Crystal	Case	Theory	Remark	Harmonic frequency [cm⁻¹]
OH-terminated amorphous SiO2 (4.1 OH nm⁻²)	band of the Hf-N stretch of N bonded to two C and Hf (mixed with the rock of CH3 bonded to N; symmetric N-C stretch of CH3 bonded to N; one mode per cell) at the reacting site before the step O-H* + (O)2Hf(C5H5)(NMe2)* → (O)3Hf(C5H5)* + HNMe2 (earlier: HfCp(NMe2)3 binds at O-H and loses NMe2 as HNMe2, then the grafted group loses NMe2 as HNMe2 to another O-H), 1.5 nm² cell	DFT (PBEsol)	such values missed their lab check in r2SCAN+rVV10; one small patch, and a learned potential made the glass	532